DFT results

* Cd4ZnS5 [I-4]: DFT-r2SCAN density 4.67 g/cm3, decomposition energy (negative if stable) 7 meV atom⁻¹, cohesion energy 2.88 eV per atom
* orthorhombic PbMgCdO4 [Imma]: r2SCAN+rVV10 density 7.28 g/cm3, decomposition energy (negative if stable) 14 meV atom⁻¹, cohesion energy 4.22 eV per atom
* orthorhombic Ba2IrO5 [Pnma]: r2SCAN+rVV10 density 7.66 g/cm3, decomposition energy (negative if stable) -22 meV atom⁻¹, cohesion energy 5.42 eV per atom
* triclinic Ta7Nb8AuC16 [P-1], non-spin-polarized: DFT-r2SCAN density 10.99 g/cm3, cohesion energy 7.71 eV per atom, DOS at EF 0.346 per eV per atom
* cubic N2O4 (dinitrogen tetraoxide) [Im-3]: r2SCAN+rVV10 density 1.50 g/cm3, decomposition energy (negative if stable) 41 meV atom⁻¹, cohesion energy 3.69 eV per atom; vs measured: N2O4 (solid, Im-3): density = 1.979 g/cm³ (78 K)
* ScAsO3 [Pnma]: DFT-r2SCAN density 4.68 g/cm3, decomposition energy (negative if stable) 80 meV atom⁻¹, cohesion energy 5.57 eV per atom
* rhombohedral La2MgVO6 [R-3]: DFT-r2SCAN density 6.28 g/cm3, decomposition energy (negative if stable) -17 meV atom⁻¹, cohesion energy 6.47 eV per atom
* tetragonal LiBeP [P4/nmm]: DFT-r2SCAN density 1.99 g/cm3, cohesion energy 3.59 eV per atom; vs measured: density = 1.98 g/cm³ (anti-PbFCl type)
* Mg3ZrCu8 [P3m1]: DFT-r2SCAN density 6.58 g/cm3, decomposition energy (negative if stable) 4 meV atom⁻¹, cohesion energy 3.64 eV per atom, DOS at EF 0.56 per eV per atom
* rhombohedral MgScAlO4 [R3m]: r2SCAN+rVV10 density 3.56 g/cm3, decomposition energy (negative if stable) 57 meV atom⁻¹, cohesion energy 6.45 eV per atom
* cubic EuY2O4 [Fd-3m]: r2SCAN+rVV10 density 5.73 g/cm3, decomposition energy (negative if stable) 37 meV atom⁻¹, cohesion energy 6.87 eV per atom
* orthorhombic Bi2SeS2 [Pnma]: r2SCAN+rVV10 density 7.14 g/cm3, decomposition energy (negative if stable) 4 meV atom⁻¹, cohesion energy 3.23 eV per atom